Simulation summary

formula; space group; system; functional; theoretical band gap [eV]
AlBP2; P3m1; under 10 GPa; HSE06; 0.95